Simulation summary

| Formula | Symmetry | Theory | Result |
|---|---|---|---|
| Zr-Nb-Sn compound Zr3Nb2Sn3 | P6_3/mcm, No. 193 | r2SCAN | mean interband ε″ (800–2500 nm) 29 |
| Bi2Sn3S8 | C2/m | r2SCAN+rVV10 shifted to the HSE06 gap | calculated absorption edge offset above Eg 0.53 eV; absorption threshold for vertical transitions at α = 10 μm⁻¹ 1.70 eV; α_dir(589 nm) 13 per μm; limiting efficiency of a 0.5-micrometre-thick solar cell based on the direct absorption spectrum 10.9 % |
| thallium copper palladium chloride TlCuPdCl6 | C2, No. 5 | HSE06 | calculated energy gap 1.57 eV |
| MnSbO4 | Cm | r2SCAN+U | O 2p electron count per atom (filled states) 5.1; mean energy of the filled oxygen 2p states measured from the Fermi level -4.23 eV |